short-circuited Al(110)/ZrO₂(001)/Al(110) capacitor with a polar Pca2_1 film, 8 cation planes thick, fcc Al strained to fit the film, abrupt single-domain model, polarization counted from cubic fluorite, polarized from bottom to top, with one O moved from the film's outermost layer into the electrode at the bottom interface, one per 80 Å², neutral cell | r2SCAN+rVV10 (remark: not checked against measurements; the electrode is strained by up to 6.5%; an electrode reconstructed) | Bader electron transfer from the defect to the bottom electrode atoms -0.95 | Bader electron transfer from the defect to the top electrode atoms 0.07 | Bader charge, displaced O atom -1.82 e | z-depth of the moved O relative to the electrode's first metal plane (positive into the electrode) 0.88 angstrom